First-principles data

* Ta₂Co₂AlSb(110) (#122), 6.1 Å film: SevenNet-l3i5 (machine-learned potential) surface energy 1.71 J m⁻²
* TiSnSb (#70): PET-OMAD-S (machine-learned potential) enthalpy of formation -0.41 eV per atom
* LiBa₂RuO₆ (#166), substitutional Ca impurity at the Li site (Ca(Li)), 1 in 4: GGA-PBEsol D(E) averaged from about 0.4 eV below to about 0.4 eV above EF 0.510 states/eV per atom, spin polarisation of the electronic states near the Fermi level 29.54 %, cell spin magnetic moment 4.125 Bohr magnetons, max. atomic spin moment ms 0.762 Bohr magnetons
* MgY₄Rh₅ (#123), neutral vacant Y site (Va(Y)) (14-fold site), 40-atom cell: r²SCAN D(E) averaged from about 0.4 eV below to about 0.4 eV above EF 0.432 states/eV per atom
* CoNi₇Si₂Ge₂ (#6), substitutional Al impurity at the Ni site (Al(Ni)) (next to 1 Co, 1 Ge, 7 Ni and 4 Si), 1 in 14: GGA-PBEsol substitution energy 0.84 eV
* Zr₃Mn₂Zn(101) (#123), 6.0 Å film: PBEsol+DMFT maximum long-time d-shell magnetic moment in the paramagnetic phase 3.589 Bohr magnetons, maximum instantaneous local moment of a d shell 3.719 Bohr magnetons
* Cd₅HgSSe₅ (#146), neutral H at an interstitial site (Hᵢ), 24-atom cell: r²SCAN (remark: doubtful: the moment doesn't fit the electron count, so bands are partly filled on this k-mesh) cell spin magnetic moment 0.778 Bohr magnetons, max. atomic spin moment ms 0.177 Bohr magnetons
* MgBeSe₂ (#122), substitutional As impurity at the Se site (As(Se)), 1 in 16: DD-RSH-CAM computed max. energy gap near EF 1.919 eV, computed occupied-unoccupied gap 1.562 eV, cell spin magnetic moment 1 Bohr magnetons, max. atomic spin moment ms 0.353 Bohr magnetons
* TaPdCu4 (F-43m), W substituting for Ta, 1 in 4: GGA-PBEsol (remark: doubtful: the average over energy may be far from the value at the Fermi level itself, and can even change the other way) D(E) averaged from about 0.4 eV below to about 0.4 eV above EF 0.489 states/eV per atom
* Ti₂V₂GeSi (#99), substitutional Nb impurity at the vanadium site (Nb(V)), 1 in 8: LDA D(E) averaged from about 0.4 eV below to about 0.4 eV above EF 0.606 states/eV per atom
* Cs₂KCrBr₆ (#225): HSE06 max. atomic spin moment ms 3.022 Bohr magnetons
* NiAg2Cu4 (R3m), (11-20) surface, 4.0 Å film: r²SCAN surface energy 1.43 J m⁻²
* SnSbSe3 (R-3): r²SCAN+D3(BJ) ρ 5.540 g/cc, mean nearest-neighbour distance 2.604 Å, lattice constant a 6.936 Å, c-axis length 20.61 Å, average distance from Sb to its 6 nearest neighbors 2.954 Å
* LuInO₃ (#62): GGA-PBEsol enthalpy of formation -2.55 eV per atom
* TaNbO5 (P2/m), Br substituting for O (site 4 of 6), 1 in 20: GGA-PBEsol (remark: doubtful: this method may have relaxed the cell to another structure than the given one) computed max. energy gap near EF 1.952 eV
* ScHf₃N₄ (#221), neutral vacant N site (Va(N)) (next to 6 Hf), 32-atom cell: r²SCAN+D3(BJ) D(E) averaged from about 0.4 eV below to about 0.4 eV above EF 0.275 states/eV per atom
* TiPd(110) (#123), 21.7 Å film: GGA-PBEsol D(E) averaged from about 0.2 eV below to about 0.2 eV above EF 1.279 states/eV per atom
* LaRuRhAs₂ (#119), neutral vacant Rh site (Va(Rh)), 25-atom cell: HSE06 D(E) averaged from about 0.4 eV below to about 0.4 eV above EF 0.366 states/eV per atom
* PdAu₂(101̄1) (#166), 8.6 Å film: r²SCAN (remark: doubtful) D(E) averaged from about 0.2 eV below to about 0.2 eV above EF 0.432 states/eV per atom
* BaSn2Te3 (C2/c), (010) surface, 9.9 Å film: HSE06 surface energy 0.22 J m⁻²
* Ge₃SeTe₂ (#156): GLLB-SC electron band mass 0.27 m₀
* AuSnAs (#156), substitutional Pb impurity at the Sn site (Pb(Sn)), 1 in 9: BEEF-vdW D(E) averaged from about 0.4 eV below to about 0.4 eV above EF 0.523 states/eV per atom
* GaAl₄P₄As (#8): r²SCAN mean atomic volume 20.9 Å3/atom
* In₂Al₃N₅ (#5), substitutional Mg impurity at the Al site (Mg(Al)) (site 1 of 2), 1 in 9: r²SCAN+rVV10 computed max. energy gap near EF 1.933 eV, computed occupied-unoccupied gap 0.000 eV
* KErS2 (R-3m): r²SCAN max. atomic spin moment ms 2.968 Bohr magnetons
* Sc4RhNi2Zn (R-3m), Ag substituting for Rh, 1 in 4: LDA D(E) averaged from about 0.4 eV below to about 0.4 eV above EF 0.739 states/eV per atom
* Ti₄Pt₄GeSi₃ (#121), neutral Ti on the Pt site (Ti(Pt)), 24-atom cell: PBEsol+SOC cell spin magnetic moment 3.914 Bohr magnetons, max. atomic spin moment ms 1.104 Bohr magnetons, maximum absolute m_orb over all atomic sites 0.018 Bohr magnetons
* LuTeH (P-6m2), (11-20) surface, 7.7 Å film: r²SCAN+D3(BJ)-ATM+SOC CBM depth below vacuum 3.38 eV
* Sr₂BeP₂(100) (#36), 5.9 Å film: HSE06 CBM depth below vacuum 2.62 eV
* BaCaMnTe₃ (#63): r²SCAN (remark: not the ground state) max. atomic spin moment ms 4.457 Bohr magnetons
* Ba2MoO4 (I4/mmm), (001) surface, 13.5 Å film: r²SCAN surface energy 0.50 J m⁻²
* Sr3BiO6 (R-3), Sb substituting for Bi, 1 in 4: r²SCAN lattice constant a 6.183 Å, c-axis length 14.66 Å, ⟨dNN⟩ (dopant site, 6-fold coordination) 1.991 Å, volumetric strain based on volume per atom -1.547 %